Computed values

Ir4MgTm3 (space group No. 166) | r2SCAN meta-GGA (remark: 4f moments left out) | net moment 0.00 μB/atom
FeNi9Li6O20 (space group No. 2) | r²SCAN+U | net moment 0.00 μB/atom
AlZn2CuS4 (space group No. 121) | r²SCAN+rVV10 | net moment 0.00 μB/atom
Sn4Zr8CN3 (space group No. 164) | GGA-PBEsol | net moment 0.00 μB/atom
HfTaSe (space group P4/nmm) | r²SCAN+rVV10 | net moment 0.00 μB/atom
TaRuSr2O6 (space group No. 12) | r2SCAN meta-GGA | net moment 0.10 μB/atom
K2TiO3 (space group Cmcm) | r2SCAN meta-GGA | net moment 0.00 μB/atom
Sc2SrTe4 (space group No. 62) | r2SCAN meta-GGA | net moment 0.00 μB/atom
Ti3FeBaNa2KSi4O18 (space group No. 1) | r²SCAN+U | net moment 0.00 μB/atom
CdCa2SeS2 (space group No. 63) | r²SCAN+rVV10 | net moment 0.00 μB/atom
Gd5S7 (space group No. 12) | r²SCAN+rVV10 (remark: the magnetic order is undecided) | net moment 0.00 μB/atom
Pd2LaO4 (space group No. 88) | r2SCAN meta-GGA (remark: the magnetic order is undecided) | net moment 0.06 μB/atom
2Ha-TaSe2 | rev-vdW-DF2 | net moment 0.00 μB/atom
Y3SiN2 (space group No. 194) | r2SCAN meta-GGA | net moment 0.00 μB/atom
BaYAgTe3 (space group Cmcm) | HSE06 hybrid DFT | net moment 0.00 μB/atom
AlGaTe2 (space group No. 187) | HSE06 hybrid DFT | net moment 0.00 μB/atom